Compound	System	Theory	Remark	¹⁷O QCC (C_Q) [MHz]
underdense amorphous InGaZnO4 of density 5.24 g/cm³	O atom (bonded to 2 Ga and 1 Zn at 1.82 to 1.94 Å), non-defective cell, melt-quench realization 7	HSE06 on r2SCAN geometries	such values missed their lab check; a learned potential made the glass	5.39